Simulation summary

Compound & System & Theory & Remark & Result \\
\hline
gaseous Ta(NEt)I3 & - & PBE0-D3(BJ) & - & Ta-L bond length (L bound through N) 1.733 Å; Ta-L bond length (L bound through I) 2.642 Å; intrinsic atomic orbital partial charge on the central tantalum 0.95 e; net atomic charge of the central tantalum atom by Bader partitioning 2.11 e \\
amorphous Si3N4 with 4.3 NH2 and 4.3 NH per nm² & reaction BuCCH → C6H10* (in which the surface's Si-N bond parts; BuCCH = 1-hexyne), 1.16 nm² cell & ωB97M-V//r²SCAN+rVV10 & not checked against measurements; its edge-sharing tetrahedra may be unusually reactive; one patch of a glass that a learned potential made; the slab has a lower form & reaction energy before product desorption, relative to the separated reactants -1.61 eV \\